r2SCAN molecular dynamics gives the recoil ejection of W from the surface of initially bare W(110), then modified (added H: 1.2 per nm²) (kick along the outward normal to the W atom, which has 10 W-W and 1 W-H bonds to the surface and lies 1.10 Å below the highest atom, 0.85 nm² cell at 0 K, one trajectory after a recoil of 11.1 eV) a magnetic moment from the spin density inside the W's atomic spheres at a simulation time of 16.19 fs of 0.00 Bohr magnetons, a magnetic moment from the spin density inside the W's atomic spheres at a simulation time of 31.59 fs of 1.51 Bohr magnetons, a magnetic moment from the spin density inside the W's atomic spheres at a simulation time of 49.19 fs of 2.22 Bohr magnetons, a magnetic moment from the spin density inside the W's atomic spheres at a simulation time of 71.19 fs of 3.33 Bohr magnetons, a magnetic moment from the spin density inside the W's atomic spheres at a simulation time of 95.39 fs of 3.90 Bohr magnetons and a magnetic moment from the spin density inside the W's atomic spheres at a simulation time of 125.19 fs of 4.17 Bohr magnetons.